{"formula": "single Ru adatom on Ta(110) with Mn in a quarter of its top layer", "xc": "transition-state theory on PBEsol", "remark": "not checked against measurements; the clean slab's structure differs between functionals; the added element's arrangement is assumed; the prefactor is assumed, and may be tenfold off", "surface exchange rate per path for the adatom at 25 °C [s⁻¹]": 1.8e+07, "surface exchange rate per path for the adatom at 100 °C [s⁻¹]": 2e+08, "surface exchange rate per path for the adatom at 250 °C [s⁻¹]": 3.2e+09, "surface exchange rate per path for the adatom at 400 °C [s⁻¹]": 1.5e+10}
{"formula": "single W adatom on Cu(100) with Al in a quarter of its top layer", "xc": "transition-state theory on PBEsol with r2SCAN+rVV10's prefactor", "remark": "not checked against measurements; the adatom is metastable, as it's lower once it enters or rearranges the surface; probably depends on the cell's size; functionals disagree on its spin; the added element's arrangement is assumed; the prefactor is assumed, and may be tenfold off", "surface exchange rate per path for the adatom at 25 °C [s⁻¹]": 7.6e+06, "surface exchange rate per path for the adatom at 100 °C [s⁻¹]": 9.7e+07, "surface exchange rate per path for the adatom at 250 °C [s⁻¹]": 1.8e+09}
{"formula": "single Co adatom on Mo(110) with Cr in a quarter of its top layer", "xc": "transition-state theory on PBEsol", "remark": "not checked against measurements; the program warned about an electronic state; functionals disagree on its spin; the added element's arrangement is assumed; the prefactor is assumed, and may be tenfold off", "surface exchange rate per path for the adatom at 25 °C [s⁻¹]": 5.1e-07, "surface exchange rate per path for the adatom at 100 °C [s⁻¹]": 0.0029, "surface exchange rate per path for the adatom at 250 °C [s⁻¹]": 53, "surface exchange rate per path for the adatom at 400 °C [s⁻¹]": 12000}
{"formula": "Y adatom on Al(100)", "xc": "transition-state theory on PBEsol with r2SCAN+rVV10's prefactor", "remark": "the same calculation in r2SCAN+rVV10 missed its lab check on barriers; the prefactor is assumed, and may be tenfold off", "surface exchange rate per path for the adatom at 25 °C [s⁻¹]": 1.4e+07, "surface exchange rate per path for the adatom at 100 °C [s⁻¹]": 1.6e+08, "surface exchange rate per path for the adatom at 250 °C [s⁻¹]": 2.5e+09, "surface exchange rate per path for the adatom at 400 °C [s⁻¹]": 1.2e+10}
{"formula": "a single Bi adatom on Rh(110)", "xc": "transition-state theory on PBEsol", "remark": "the same calculation in r2SCAN+rVV10 missed its lab check on barriers; the prefactor is assumed, and may be tenfold off", "surface exchange rate per path for the adatom at 25 °C [s⁻¹]": 5.7e-09, "surface exchange rate per path for the adatom at 100 °C [s⁻¹]": 6.9e-05, "surface exchange rate per path for the adatom at 250 °C [s⁻¹]": 3.1, "surface exchange rate per path for the adatom at 400 °C [s⁻¹]": 1200}
{"formula": "Co adatom on Mg(0001)", "xc": "transition-state theory on r2SCAN+rVV10", "remark": "this method missed its lab check on barriers; the search for paths was incomplete; the prefactor is assumed, and may be tenfold off", "surface exchange rate per path for the adatom at 25 °C [s⁻¹]": 14, "surface exchange rate per path for the adatom at 100 °C [s⁻¹]": 2500, "surface exchange rate per path for the adatom at 250 °C [s⁻¹]": 920000, "surface exchange rate per path for the adatom at 400 °C [s⁻¹]": 2.5e+07}
{"formula": "Au adatom on Nb(100)", "xc": "transition-state theory on r2SCAN+rVV10", "remark": "this method missed its lab check on barriers; the prefactor is assumed, and may be tenfold off", "surface exchange rate per path for the adatom at 25 °C [s⁻¹]": 1.8e-08, "surface exchange rate per path for the adatom at 100 °C [s⁻¹]": 0.00018, "surface exchange rate per path for the adatom at 250 °C [s⁻¹]": 6.5, "surface exchange rate per path for the adatom at 400 °C [s⁻¹]": 2200}
{"formula": "V adatom on W(100)", "xc": "transition-state theory on RPBE with r2SCAN+rVV10's prefactor", "remark": "the same calculation in r2SCAN+rVV10 missed its lab check on barriers; the prefactor is assumed, and may be tenfold off", "surface exchange rate per path for the adatom at 25 °C [s⁻¹]": 3.3e-23, "surface exchange rate per path for the adatom at 100 °C [s⁻¹]": 4.3e-16, "surface exchange rate per path for the adatom at 250 °C [s⁻¹]": 5.5e-08, "surface exchange rate per path for the adatom at 400 °C [s⁻¹]": 0.0017}